Simulation summary

Compound, Space group, System, Functional, Remark, Result
L12 TaRh3, Pm-3m, "+2.4% uniaxial strain along [001], other dimensions held", HISS+SOC, -, D(E) averaged from about 0.2 eV below to about 0.2 eV above E_F 0.301 states/eV per atom; Fermi-surface average of v_F 7.216 10⁵ m/s; E_strained − E_unstrained 11.70 meV per atom; uniaxial tensile stress (negative in compression) 11.00 GPa
Li2Cu, P4/mmm, on the lattice of Ag2Cu, DFT-PBEsol, -, "D(E) averaged from about 0.2 eV below to about 0.2 eV above E_F 0.385 states/eV per atom; direction-averaged Drude plasma frequency 6.450 eV; ħω_p,ab 6.889 eV; unscreened plasma frequency along c 5.469 eV; direction-averaged ρλ 9.968 10⁻¹⁶ Ω m²; ab-plane ρ × λ 8.838 10⁻¹⁶ Ω m²"
TaNbN, P4/nmm, -, rev-vdW-DF2, -, D(E) averaged from about 0.2 eV below to about 0.2 eV above E_F 0.585 states/eV per atom; Hill-averaged shear modulus G_H 112.9 GPa; Hill-averaged Young's modulus 296.3 GPa; C11 441.9 GPa; C12 173.2 GPa; C13 184.0 GPa
Au7Sn, Fm-3m, on the lattice of Pt7Sn, LDA (VWN), -, D(E) averaged from about 0.2 eV below to about 0.2 eV above E_F 0.292 states/eV per atom
HfZn3Ga3, R-3m, on the lattice of VZn3Ga3, r²SCAN+SOC, -, D(E) averaged from about 0.2 eV below to about 0.2 eV above E_F 0.254 states/eV per atom
SrScGa, P4/nmm, on the lattice of SrScSn, HSEsol, -, D(E) averaged from about 0.2 eV below to about 0.2 eV above E_F 0.335 states/eV per atom
InGa2N2As, P3m1, -, DFT-HSE06, -, D(E) averaged from about 0.2 eV below to about 0.2 eV above E_F 0.070 states/eV per atom; Hill-averaged shear modulus G_H 50.43 GPa; Hill-averaged Young's modulus 132.0 GPa; C11 189.3 GPa; C12 79.23 GPa; C13 64.45 GPa
Ti2As, I4/mmm, -, DFT-PBEsol, -, D(E) averaged from about 0.2 eV below to about 0.2 eV above E_F 0.686 states/eV per atom
Mo2W5, R-3m, -, OFR2, -, D(E) averaged from about 0.2 eV below to about 0.2 eV above E_F 0.492 states/eV per atom
D022 NbAl3, I4/mmm, -0.5% uniaxial strain along [100], MS-B86bl, -, D(E) averaged from about 0.2 eV below to about 0.2 eV above E_F 0.155 states/eV per atom; Fermi-surface average of v_F 2.869 10⁵ m/s; E_strained − E_unstrained 0.288 meV per atom; uniaxial tensile stress (negative in compression) -1.070 GPa
NiCu3Al4, P4/mmm, -, DFT-PBEsol, -, D(E) averaged from about 0.2 eV below to about 0.2 eV above E_F 0.230 states/eV per atom
AgInTe2, R3m, -, DFT (LDA), -, D(E) averaged from about 0.2 eV below to about 0.2 eV above E_F 0.194 states/eV per atom; Fermi-surface average of v_F 3.452 10⁵ m/s
ZnGeSb, P-3m1, -, DFT-PBEsol, -, "D(E) averaged from about 0.2 eV below to about 0.2 eV above E_F 0.222 states/eV per atom; direction-averaged Drude plasma frequency 3.029 eV; ħω_p,ab 3.338 eV; unscreened plasma frequency along c 2.288 eV; direction-averaged ρλ 35.70 10⁻¹⁶ Ω m²; ab-plane ρ × λ 28.94 10⁻¹⁶ Ω m²"
LiRh2In, Fm-3m, -, DFT-r2SCAN, -, D(E) averaged from about 0.2 eV below to about 0.2 eV above E_F 0.634 states/eV per atom; Fermi-surface average of v_F 5.704 10⁵ m/s
Zr2CN, Pnnm, -, DFT-PBEsol, -, D(E) averaged from about 0.2 eV below to about 0.2 eV above E_F 0.377 states/eV per atom
SrMgAg, P4/nmm, -, r²SCAN+SOC, -, D(E) averaged from about 0.2 eV below to about 0.2 eV above E_F 0.620 states/eV per atom
Ga3AlN3As, Pm, -1.2% biaxial strain in the (001) plane, mBEEF, -, D(E) averaged from about 0.2 eV below to about 0.2 eV above E_F 0.048 states/eV per atom
NbMo2C, Cmcm, -, DFT-PBEsol, -, D(E) averaged from about 0.2 eV below to about 0.2 eV above E_F 0.610 states/eV per atom; Hill-averaged shear modulus G_H 122.1 GPa; Hill-averaged Young's modulus 320.6 GPa; Voigt-Reuss-Hill Poisson ratio ν_VRH 0.312; longitudinal sound velocity v_l (polycrystalline) 6.879 km s⁻¹; isotropic aggregate V_S 3.593 km s⁻¹
MAX-phase Mo2GaC, -, -1% uniaxial strain along [1-100], DFT-r2SCAN, -, D(E) averaged from about 0.2 eV below to about 0.2 eV above E_F 0.528 states/eV per atom; E_strained − E_unstrained 0.846 meV per atom; uniaxial tensile stress (negative in compression) -2.171 GPa
A15 V3Si, Pm-3n, "-3% uniaxial strain along [110], other dimensions held", DFT-PBEsol, -, D(E) averaged from about 0.2 eV below to about 0.2 eV above E_F 1.391 states/eV per atom; E_strained − E_unstrained 8.982 meV per atom; uniaxial tensile stress (negative in compression) -9.001 GPa
NbO, R-3m, -, DFT-PBEsol, -, D(E) averaged from about 0.2 eV below to about 0.2 eV above E_F 0.455 states/eV per atom; Fermi-surface average of v_F 7.431 10⁵ m/s
Ag8CuNi, Cmmm, -3% biaxial strain in the (001) plane, DFT-PBEsol, -, D(E) averaged from about 0.2 eV below to about 0.2 eV above E_F 0.345 states/eV per atom; average in-plane stress (tensile positive) -5.045 GPa
VNbCN, I41md, -, mBEEF, -, D(E) averaged from about 0.2 eV below to about 0.2 eV above E_F 0.641 states/eV per atom
Mo2N, P-31m, -, DFT-HSE06, doubtful, D(E) averaged from about 0.2 eV below to about 0.2 eV above E_F 0.449 states/eV per atom